DFT results

Q: What does DFT-r2SCAN give for Zr5Ir3 in P63/mcm?
A: The average energy of a set of vacancies is 1.38 eV.

Q: What does DFT-r2SCAN give for V6Si5 in Ibam?
A: The average energy of a set of vacancies is 1.81 eV.

Q: What does DFT-r2SCAN give for TcFe5Ga4 in Pmmm?
A: The average energy of a set of vacancies is 0.88 eV.

Q: What does DFT-r2SCAN give for Ir2MnSi in I4/mmm?
A: The average energy of a set of vacancies is 0.59 eV.

Task: estimate the DFT-r2SCAN result for Ta2V3Si3 in I4cm.
Answer: average energy of a set of vacancies 2.11 eV

Q: What does DFT-r2SCAN give for RhGe in Pnma?
A: The average energy of a set of vacancies is 1.80 eV.

Q: What does DFT-r2SCAN give for La3CoGe3 in C2/m?
A: The average energy of a set of vacancies is 1.55 eV.

Task: estimate the DFT-r2SCAN result for TiW7 in Im-3m.
Answer: average energy of a set of vacancies 4.02 eV

Q: What does DFT-r2SCAN give for Ti5Si4 in Pnma?
A: The average energy of a set of vacancies is 2.16 eV.

Q: What does DFT-r2SCAN give for C15 LaMg2?
A: The average energy of a set of vacancies is 1.51 eV.

Q: What does DFT-r2SCAN give for Gd2MgIr2 in Immm?
A: The average energy of a set of vacancies is 1.89 eV.

Task: estimate the DFT-r2SCAN result for ScVGe in I4/mmm.
Answer: average energy of a set of vacancies 2.33 eV

Task: estimate the DFT-r2SCAN result for CaRh3Si2 in Imma.
Answer: average energy of a set of vacancies 1.86 eV

Task: estimate the DFT-r2SCAN result for Nb2Mn3Co in P63/mmc.
Answer: average energy of a set of vacancies 2.64 eV

Task: estimate the DFT-r2SCAN result for RuIr2 in Immm.
Answer: average energy of a set of vacancies 2.26 eV

Task: estimate the DFT-r2SCAN result for LiPdCdIn in F-43m.
Answer: average energy of a set of vacancies 0.37 eV

Task: estimate the DFT (LDA) result for Hf3Fe2Si3 in Cmcm.
Answer: average energy of a set of vacancies 2.23 eV

Q: What does DFT-r2SCAN give for ScGe in Cmcm?
A: The average energy of a set of vacancies is 1.78 eV.

Task: estimate the DFT-r2SCAN result for Zr5Ge3 in P63/mcm.
Answer: average energy of a set of vacancies 2.27 eV

Task: estimate the DFT-r2SCAN result for CaAl2Ge2 in P-3m1.
Answer: average energy of a set of vacancies 2.15 eV

Q: What does DFT-r2SCAN give for Heusler Ni2ZrIn in Fm-3m?
A: The average energy of a set of vacancies is 0.88 eV.

Task: estimate the DFT-r2SCAN result for Fe6CoAl in P4/mmm.
Answer: average energy of a set of vacancies 1.63 eV

Q: What does DFT-r2SCAN give for CoAl2 in Fm-3m?
A: The average energy of a set of vacancies is 1.61 eV.

Q: What does DFT-r2SCAN give for ScZr2In in I4/mmm?
A: The average energy of a set of vacancies is 2.34 eV.

Q: What does DFT-r2SCAN give for V2Fe7 in P-3m1?
A: The average energy of a set of vacancies is 2.28 eV.

Task: estimate the DFT-r2SCAN result for NiPtGe2 in P21/m.
Answer: average energy of a set of vacancies 0.97 eV

Task: estimate the DFT-r2SCAN result for Rh4Cu in R-3m.
Answer: average energy of a set of vacancies 1.70 eV

Q: What does DFT-r2SCAN give for YCoSi in P4/nmm?
A: The average energy of a set of vacancies is 2.11 eV.

Q: What does DFT-r2SCAN give for Zr4TaAl3 in I4/mcm?
A: The average energy of a set of vacancies is 2.63 eV.

Task: estimate the r2SCAN+rVV10 result for ZrBi in Cmcm.
Answer: average energy of a set of vacancies 1.99 eV

Q: What does DFT-r2SCAN give for TaSi in Cmcm?
A: The average energy of a set of vacancies is 0.58 eV.

Q: What does DFT-PBEsol give for Y2NiGaSn5 in Amm2?
A: The average energy of a set of vacancies is 1.19 eV.